According to PET-OMAD-S (machine-learned potential), Y₂Se₂Te [Immm] has a volume of 30.7 Å³/atom.